Simulation summary

Within RPA+ on HSE06's orbitals, interstitial sodium diffusion in hafnium orthosilicate (zircon-type, 1+ charge state) (remark: this method missed its lab check) is found to have a migration barrier along [0 0 1] of 0.17 eV.
Within RPA+ on HSE06's orbitals, interstitial fluorine diffusion in indium(III) oxide (bixbyite, 1- charge state) (remark: this method missed its lab check) is found to have an E_m (3D) of 1.80 eV.
S migration by the interstitial mechanism in BN (hexagonal, charge 0) was studied in RPA+ on r²SCAN's orbitals (remark: this method missed its lab check), where its diffusion barrier in the (0 0 1) plane equals 0.13 eV.
Interstitial magnesium diffusion in silicon dioxide (P3₂21) (α-quartz, 2+ charge state) was studied in DFT-r2SCAN, where its migration barrier along [0 0 1] equals 0.12 eV and its upper bound on the 3D migration barrier equals 1.48 eV.
Within DFT-HSE06, interstitial manganese diffusion in hafnia (Pca2₁) (polar orthorhombic, neutral charge state, unpaired electrons: 1) (remark: If the spin changes on the way, to 3 unpaired electrons, the barrier in r2SCAN could be as low as 1.61 eV; If the spin changes on the way, to 3 unpaired electrons, the barrier in HSE06 could be as low as 1.47 eV) is found to have a migration barrier along [0 0 1] of 2.28 eV.
Within RPA+ on r²SCAN's orbitals, V_Cl migration in rubidium chloride (rock-salt, 1+ charge state) is found to have a migration barrier for the shortest hop (4.68 Å) of 0.69 eV.
Within DFT-r2SCAN, interstitial molybdenum diffusion in zinc sulphide (F4̄3m) (zinc-blende, 3+ charge state, unpaired electrons: 3) is found to have an E_m (3D) of 1.27 eV.
Within DFT-r2SCAN, interstitial tin diffusion in germania (P3₁21) (α-quartz, 2+ charge state) is found to have a migration barrier along [0 0 1] of 0.17 eV and an upper bound on the 3D migration barrier of 1.39 eV.
Within DFT-r2SCAN, interstitial platinum diffusion in yttrium trifluoride (Pnma) (orthorhombic, 2+ charge state) is found to have a migration barrier along [0 1 0] of 1.61 eV and an upper bound on the 3D migration barrier of 2.13 eV.
Within RPA+ on r²SCAN's orbitals, migration of the P_N–V_N pair in gallium(III) nitride (wurtzite, 1+ charge state) (remark: this method missed its lab check) is found to have an E_m (3D) of 4.43 eV.
Be migration by the interstitial mechanism in AlN (P63mc) (wurtzite, charge +2) was studied in DFT-r2SCAN (remark: The lowest form's or the saddle's largest moves, in the smaller cell and then in HSE06, add up to over 0.8 Å, so HSE06's value is less sure), where its migration energy in the (0 0 1) plane equals 0.94 eV and its upper bound on the 3D migration barrier equals 1.77 eV.
Within RPA+ on r²SCAN's orbitals, interstitial magnesium diffusion in gallium(III) arsenide (zinc-blende, 2+ charge state) is found to have an E_m (3D) of 0.86 eV.
Interstitial zirconium diffusion in B82-AlZr₂ (P6₃/mmc) (path: the easiest) was studied in r²SCAN on a learned potential's paths, where its migration energy barrier equals 0.14 eV.
Within DFT-r2SCAN, Ga migration by the vacancy mechanism in SiC (4H, on Si's site, paired with a vacancy of Si, charge -2, unpaired electrons: 3) (remark: The lowest form has the vacancy as far from the guest as the definition allows, so they may repel, and be kept together only by the definition; At the lowest form or the saddle a carrier is only weakly bound, and spreads over much of the supercell; If the spin changes on the way, to 1 unpaired electrons, the barrier in r2SCAN could be as low as 3.64 eV; If the spin changes on the way, to 1 unpaired electrons, the barrier in HSE06 could be as low as 3.52 eV; this method missed its lab check) is found to have a diffusion barrier in the (0 0 1) plane of 3.78 eV.
V_O migration in Sc₅Gd₃O₁₂ (Ia3̄d) (ion charge: -2, path: the easiest) was studied in r²SCAN on a learned potential's paths, where its migration energy barrier equals 0.29 eV.
Br migration by the interstitial mechanism in Si3N4 (β-phase, charge -1) was studied in CCSD(T) embedded in RPA+ (remark: In this method r2SCAN's two structures are level within 0.03 eV, so they probably aren't its own minimum and saddle, and its own barrier may be higher; this method missed its lab check), where its migration barrier along [0 0 1] equals 0.02 eV.